First-principles data

compound, space group, method, formation energy [eV/atom]
KNaB₂H₈, P-4m2, r2SCAN+rVV10, -0.4